First-principles data

Mg2VN3 (space group Cmc21) / r²SCAN / V/N 12 Å^3/atom